Calculated properties

rev-vdW-DF2//r²SCAN+rVV10 gives the reaction O-H* + MoCp2H2 → O-MoH2(C5H5)* + CpH (MoCp2H2 = bis(cyclopentadienyl)dihydridomolybdenum) on amorphous HfO2 with 6.7 OH per nm² (1.19 nm² cell) (remark: not checked against measurements; one patch of a glass that a learned potential made) a reaction energy (from the separated reactants to the adsorbed products) of 0.30 eV, a reaction energy (from the separated reactants to the separated products) of 1.47 eV, a reaction energy (from the separated reactants to the separated products, with the surface annealed) of 0.72 eV and a desorption energy of the gaseous product of 1.17 eV. r²SCAN+rVV10 gives the reaction CH3S* + H2 → MeSH + H* at a full inhibitor layer of methanethiol (bound by MeSH → CH3S* + ½ H2; 6.2 per nm²) on TiN (100), bare (1.78 nm² of surface per supercell) a Bader charge of the reacting S atom at the transition state of -0.36 e.